Within LC-ωPBE-D3(BJ)/SMD//B3LYP-D4, In(OH)2(H2O)–AsH2 + H3O⁺(aq) (In–As acid hydrolysis, InAs cluster model) (with 3 extra water molecules treated explicitly, 1 mol L⁻¹ etchant, via hydrolysis) (remark: this method missed its lab check; includes the metal's uptake of water; the metal may hold too few waters) is found to have a Gibbs energy of the intermediate relative to the separated reactants (with the bond whole and no new group other than water on the metal, 25 °C) of -8.5 kJ/mol, a Gibbs energy of the second transition state relative to the separated reactants (In-As breaks, 25 °C) of 18.6 kJ/mol and a Gibbs energy of the product complex relative to the separated reactants (25 °C) of 2.0 kJ/mol.
Within LC-ωPBE-D3(BJ)/SMD//B3LYP-D4, the aqueous reaction of HF with Sn(OH)3-NHSn(OH)3 (a model cluster for the oxidised surface of tin nitride) that breaks the Sn–N bond (extra explicit waters: 3, etchant: 1 M, path: new group binds to the metal first) (remark: this method missed its lab check; includes the metal's uptake of water; the metal may hold too few waters; forms with a further bridge, which can be much lower, were left out) is found to have a Gibbs energy of the intermediate relative to the separated reactants (with the bond whole and a new group other than water on the metal, 25 °C) of -129.0 kJ/mol, a Gibbs energy of the second transition state relative to the separated reactants (Sn-N breaks and H transfer, 25 °C) of -57.3 kJ/mol and a Gibbs energy of the product complex relative to the separated reactants (25 °C) of -136.2 kJ/mol.